{"formula": "am-InGaZnO4", "case": "96 O atoms, defect-free, quenched sample 8", "xc": "LAK on r2SCAN geometries", "remark": "such values missed their lab check; a learned potential made the glass", "mean absolute C_Q(¹⁷O) (all sites) [MHz]": 3.38, "mean absolute ¹⁷O quadrupolar coupling constant C_Q over the 48 sites coordinated by 3 metal atoms [MHz]": 4.29, "mean absolute ¹⁷O quadrupolar coupling constant C_Q over the 47 sites coordinated by 4 metal atoms [MHz]": 2.41}